{"compound": "LiAgP2S6", "space_group": "C2/c", "method": "r2SCAN", "formation energy relative to the convex hull [meV/atom]": 59, "cohesive energy of the solid [eV atom⁻¹]": 3.31, "mass per unit volume [g/cm3]": 2.91}